[r2SCAN] MgO (Fm-3m), interstitial Cu (Cu_{i}), charge +1: copper–oxygen distance for the 4 closest oxygen neighbors = 1.95 Å, copper–magnesium distance for the 4 closest magnesium neighbors = 2.18 Å
[PBEsol] beta-Ga2O3, Cu incorporated on the Ga sublattice (CuGa), octahedral Ga site, neutral, 2 unpaired electrons: distance between Cu and its nearest O neighbour = 1.95 Å, spring constant for stretching between copper and the closest oxygen atom = 6.0 eV/Å², d(Cu–O) for the 2nd–3rd nearest O atoms = 1.99 Å, k_stretch(Cu–O) for the 2nd–3rd closest O atoms to Cu = 4.5 eV/Å², interatomic distance r(Cu–O) to the 4th closest O atom = 2.00 Å, k_stretch(Cu–O) for the 4th nearest O = 4.1 eV/Å²